| Formula | Space group | Case | Method | Remark | Result |
|---|---|---|---|---|---|
| NbPt₄Pd₂ | No. 12 | (100)-oriented surface, film thickness 8.7 Å | HSE12 | doubtful: it includes the strain energy of another functional's geometry | surface energy γ 1.98 J m-2 |
| Zr7TaC4 | P3m1 | - | DFT-PBEsol | - | K0 129 GPa |
| HgPb2Br4 | C2/m | (001) surface, 14.4 Å film | r2SCAN+rVV10 | - | surface energy γ 0.22 J m-2 |
| NbPt₁₂Al₃ | No. 123 | Pt_Al⁰ center (site 2 of 2), 32-atom cell, μi = μi(pure element) | PET-MAD-S 1.6 (machine-learned potential) | - | E_f 2.94 eV |
| CsGdS₂ | No. 166 | - | DFT-r2SCAN | - | highest spin moment of any atom 6.766 Bohr magnetons |
| RbK3Cu2As2 | Pm | neutral Rb vacancy, 32-atom cell, from the pure elements | r2SCAN+D4 | - | E_f 1.24 eV |
| Na2UF6 | P-3 | neutral F vacancy (12-fold site), 36-atom cell | DFT-PBEsol | - | net spin magnetic moment per cell 9 Bohr magnetons; highest spin moment of any atom 1.902 Bohr magnetons |
| Ge₂Bi₂Se₅ | No. 164 | nanosheet, 2-layer slab | DFT-HSE06 | - | electron affinity 4.77 eV |
| NaCl-type CeO | - | (001)-oriented surface, film thickness 12.3 Å | DFT-r2SCAN | - | average nearest-neighbor distance ⟨dNN⟩ 2.446 Å; distance between the top and bottom atomic planes of the slab 10.07 Å; shortest interatomic distance d_min 2.389 Å |
| Sr2MnTe2F2 | P-4m2 | neutral Sr vacancy, 28-atom cell | DFT-r2SCAN | - | average outward displacement of the defect's nearest neighbors 0.282 Å; maximum host-atom displacement 0.284 Å |
| KAu₃Sn₃ | No. 59 | (100)-oriented surface, film thickness 11.6 Å | DFT-r2SCAN | - | average nearest-neighbor distance ⟨dNN⟩ 2.864 Å; distance between the top and bottom atomic planes of the slab 9.968 Å; shortest interatomic distance d_min 2.711 Å |
| Au5Zn2Ga2 | - | (001) film, about 10 Å thick (on the ordered crystal's own axes) | DFT (LDA) | - | computed electronic band gap 0.00 eV |
| Ga₅AlP₅As | No. 156 | As_Ga⁰ center (site 3 of 5), 48 atoms per supercell | LAK | - | computed largest energy gap near the Fermi level 0.434 eV; computed highest occupied to lowest unoccupied eigenvalue gap 0.434 eV |
| Ru3PtGeSi3 | P4mm | (110) surface, 4.2 Å film | PBEsol+DMFT | - | largest local d moment surviving at long times in the paramagnet 0.139 Bohr magnetons; max. d-shell μ_inst 1.481 Bohr magnetons; mass enhancement factor 1.145 |
| RhCo₂Pt | No. 119 | (100)-oriented surface, film thickness 7.4 Å | HISS | - | computed electronic band gap 0.00 eV |
| Rb₃Cd₂Cl₇ | No. 139 | - | DFT-r2SCAN | - | average volume per atom 30.1 Å^3/atom |
| Ru4Rh3 | P63/m | - | DFT-r2SCAN | - | a-axis lattice constant 7.165 Å; lattice constant c 4.277 Å |
| In2AlP3 | Cmc21 | (110) surface, 11.9 Å film | HSE12s | - | computed minimum direct band gap 2.389 eV |
| WRu₂ | No. 141 | (001)-oriented surface, film thickness 5.9 Å | MACE-MPA-0 (machine-learned potential) | - | surface energy γ 3.05 J m-2 |
| Lu3ScNi2Ga2 | I4mm | - | SevenNet-0 (machine-learned potential) | - | K0 71 GPa |
| Y₃AlN | No. 63 | (110)-oriented surface, film thickness 13.6 Å | DFT-r2SCAN | - | work function 2.79 eV |
| FeNb₂S₆ | No. 8 | - | HSE06+D3 | - | calculated density 4.433 g cm⁻³; average nearest-neighbor distance ⟨dNN⟩ 2.324 Å; a-axis lattice constant 5.525 Å; lattice parameter b 9.569 Å; lattice constant c 6.416 Å; β (conventional cell) 106.5 ° |
| Fe2CoNi5 | Cmmm | - | DFT-PBEsol | - | total magnetic moment per atom 1.27 Bohr magnetons per atom |
| IrRhCo₂Al₄ | No. 123 | - | MACE-MPA-0 (machine-learned potential) | - | G_VRH 109.1 GPa; modulus of elasticity (Hill average) 278.3 GPa; C11 321.1 GPa; C12 148.8 GPa; C13 152.4 GPa; C33 313.4 GPa |
| GeSi3 | I-42d | (110) surface, 7.8 Å film, hydrogen-capped | DFT-HSE06 | - | computed minimum direct band gap 1.819 eV |
| InAl₂As₃ | No. 31 | Sn_In center, sublattice concentration 1/4 | SevenNet-l3i5 (machine-learned potential) | - | substitutional energy 0.57 eV |
| La₆RhCo | No. 148 | (112̄0)-oriented surface, film thickness 10.1 Å | BEEF-vdW | - | average DOS within approximately ±0.2 eV of the Fermi level 1.368 states/eV per atom |
| KPbF₂Br | No. 63 | (100)-oriented surface, film thickness 8.9 Å | N12-SX | - | computed minimum direct band gap 5.060 eV |
| Au₄Zn | No. 166 | (0001)-oriented surface, film thickness 11.4 Å | vdW-DF2 | doubtful | work function 5.48 eV |
| ordered InAs₀.₂Sb₀.₈ | No. 82 | - | r2SCAN+D4 | - | average volume per atom 33.4 Å^3/atom |
| Sc₄InBiN₂ | No. 187 | (112̄0)-oriented surface, film thickness 4.9 Å | DFT-r2SCAN | - | average DOS within approximately ±0.2 eV of the Fermi level 0.842 states/eV per atom |
| YErNi₆Si₄ | No. 191 | - | DFT-r2SCAN | not the ground state; doubtful | average volume per atom 13.7 Å^3/atom |